DFT results

compound	space group	system	theory	result
trigonal ordered PbGe₂.₅Si₂.₅	P3m1, #156	+1.6% (0001) biaxial strain	r²SCAN	cell volume per atom 24.9 A^3/atom
monoclinic Hf₆ZrN₇	C2/m, #12	+2.4% (001) biaxial strain	r²SCAN	density of states within about 0.4 eV of the Fermi energy 0.314 states/eV per atom; E_strain 21.43 meV per atom; average in-plane stress (tensile positive) 12.22 GPa